Computed values

## Li2Ba2ZrS5 (space group C2/m), -0.5% biaxial strain in the (001) plane
HSE06 hybrid DFT results
theoretical smallest direct gap: 2.246 eV

## La2Mn2O3S2 (space group #139)
WC results
theoretical smallest direct gap: 0.600 eV

## GaAl2PAs2 (space group #156), +2.4% biaxial strain parallel to (0001)
r2SCAN meta-GGA results
theoretical smallest direct gap: 1.470 eV

## Fr3CsPt2H4 (space group #38), +1.5% biaxial strain parallel to (100)
r2SCAN meta-GGA results
theoretical smallest direct gap: 1.611 eV

## GaAlN2 (space group #156), under 12 GPa pressure
DFT-LDA results
theoretical smallest direct gap: 3.445 eV

## YZnPO (space group R-3m)
r2SCAN0 results
theoretical smallest direct gap: 2.926 eV

## AgCd2AlSe4 (space group #121)
MN15 results
theoretical smallest direct gap: 3.076 eV

## ZnPb3S4 (space group #12)
HSE06 hybrid DFT results
remark: doubtful: it relaxed to a cell whose proportions differ from the given one's by over 8%
theoretical smallest direct gap: 1.736 eV
hole mass (harmonic mean over directions): 0.297 m_e
shear modulus (Hill average): 16.84 GPa
Young's modulus (Hill average): 41.18 GPa
Poisson's ratio (Hill average): 0.222
longitudinal speed of sound in a polycrystal: 2.694 km/s